Calculated properties

According to r2SCAN, Rb3FeO5 [I4/mcm] has a net magnetic moment μ of 0.3 Bohr magnetons per atom.